{"compound": "amorphous InGaZnO4", "system": "O vacancy holding one H (charge 0; as H on metal; the missing O was bonded to 3 In and 1 Zn; nearest metals Zn at 1.8 Å, In at 2.2 Å, In at 2.4 Å, In at 2.4 Å and Ga at 3.7 Å)", "method": "HSE06 on r2SCAN geometries", "remark": "not checked against measurements; a learned potential made the glass; it may ionize in a larger cell; this form is never the stable one in HSE06", "standard deviation of the whole ESR pattern from In, Ga and H hyperfine splittings [mT]": 698.3, "standard deviation of the whole ESR pattern from In, Ga and H hyperfine splittings (without the nucleus that adds most) [mT]": 60.4, "participation ratio of the spin (as a share of a cell of about 170 atoms)": 0.033}